According to HSE06+TS, orthorhombic SiSe2 (Ibam) (scheme: MBD, parts: chains) has a binding energy of chains in HSE06+TS of 106 meV/Å.